Simulation summary

PdAu2Zn (I4/mmm, #139) by r²SCAN → Re(ε) at 633 nm -11, imaginary relative permittivity (2nk) at 633 nm 17
Cu2Ag2Au3 (Cmmm, #65) by r²SCAN → Re(ε) at 633 nm -11, imaginary relative permittivity (2nk) at 633 nm 7.4
Ca2YPt7P3 (I-4m2) by r²SCAN → Re(ε) at 633 nm 0.57, imaginary relative permittivity (2nk) at 633 nm 20
Pt8Zn2Sb (C2/m) by r²SCAN → Re(ε) at 633 nm -5.8, imaginary relative permittivity (2nk) at 633 nm 24
Cu2AuZn (Pmm2, #25) by r²SCAN → Re(ε) at 633 nm -15, imaginary relative permittivity (2nk) at 633 nm 4.1
WMo3B4 (Imm2, #44) by r²SCAN → Re(ε) at 633 nm -6.5, imaginary relative permittivity (2nk) at 633 nm 30
CaYPd5As2 (P4/mmm) by r²SCAN → Re(ε) at 633 nm -5.3, imaginary relative permittivity (2nk) at 633 nm 18
HfTa2Ru (Immm) by r²SCAN → Re(ε) at 633 nm 7.5, imaginary relative permittivity (2nk) at 633 nm 33
AgBiGeTe3 (Imm2, #44) by r²SCAN+rVV10 → Re(ε) at 633 nm -19, imaginary relative permittivity (2nk) at 633 nm 54
LaMg8Zn4 (I4/mmm, #139) by r²SCAN → Re(ε) at 633 nm -24, imaginary relative permittivity (2nk) at 633 nm 25
CaY3Si8 (P-4m2, #115) by r²SCAN → Re(ε) at 633 nm -4.5, imaginary relative permittivity (2nk) at 633 nm 21
Sc2Rh5AgB2 (P4/mbm, #127) by r²SCAN → Re(ε) at 633 nm -2.5, imaginary relative permittivity (2nk) at 633 nm 24
CaSn5 (Immm, #71) by r²SCAN → Re(ε) at 633 nm -24, imaginary relative permittivity (2nk) at 633 nm 19
YCmO4 (R-3m, #166) by r²SCAN → Re(ε) at 633 nm 3.4, imaginary relative permittivity (2nk) at 633 nm 6.4
CaYSc2S4 (P2/m) by r²SCAN → Re(ε) at 633 nm -3.6, imaginary relative permittivity (2nk) at 633 nm 2.0
MgPdTe (Pnma, #62) by r²SCAN → Re(ε) at 633 nm 10, imaginary relative permittivity (2nk) at 633 nm 9.1